DFT results

| formula | space group | functional | result |
|---|---|---|---|
| Na2Sr2NI3 | R-3m | r²SCAN | net magnetic moment 0.00 μB per atom |
| AgMn2GaSe4 | Pmn2_1 | r2SCAN+rVV10 | formation energy -0.71 eV per atom |